Simulation summary

monoclinic MgAsSe$_2$Br (C2/m) by DFT (PBEsol) (remark: without LO-TO splitting) → highest phonon wavenumber at q = 0 (without LO–TO splitting) 294 cm^-1
monoclinic Y$_6$Ge$_3$Se$_2$S (C2/m), +1.5% biaxial strain parallel to (001) by r2SCAN meta-GGA (remark: without LO-TO splitting) → highest phonon wavenumber at q = 0 (without LO–TO splitting) 215 cm^-1
TeS2 (R-3m), -1% biaxial strain in the (0001) plane by PET-OMAD-S+D3(BJ) (machine-learned potential) (remark: doubtful: it relaxed to a cell whose proportions differ from the given one's by over 8%; without LO-TO splitting) → highest phonon wavenumber at q = 0 (without LO–TO splitting) 307 cm^-1
Lu2Se3 (P-3m1) by r2SCAN meta-GGA (remark: without LO-TO splitting) → highest phonon wavenumber at q = 0 (without LO–TO splitting) 196 cm^-1